PBEsol on HSE06 geometries gives the complex formed by beryllium replacing boron and a vacant nitrogen site (Be_{B}–Va_{N}) in boron nitride (BN) (F-43m) (charge +1, spin 1/2, about C3v symmetry, nucleus: B with 4 N at 1.55 to 1.57 Å, 2.57 Å from the atom with the most spin, mean of 3 alike, the higher in isotropic coupling's size of 2 such) (remark: the sign means little, as η is near 1) a ¹¹B nuclear quadrupole coupling eQV_zz/h of 0.25 MHz.